Simulation summary

formula & space group & theory & result \\
\hline
GeMg₂Ni₃ & R3̄m & DFT (r2SCAN) & calculated density 6.12 g cm⁻³; E_compound − E_competing phases -56 meV/atom; atomization energy per atom 3.90 eV atom⁻¹; N(EF) 0.38 per eV per atom \\
Ir₃La₁₃O₂₄ & R3̄ & hybrid DFT (HSE06) & cell volume per atom 15.9 Å³/atom \\
AlCuMgRb₂Te₄ & C222 & hybrid DFT (HSE06) & computed E_gap 2.33 eV \\
AlCo₂Sb & I4/mmm & DFT (r2SCAN) & calculated density 6.57 g cm⁻³; E_compound − E_competing phases 302 meV/atom; atomization energy per atom 3.91 eV atom⁻¹; N(EF) 0.57 per eV per atom \\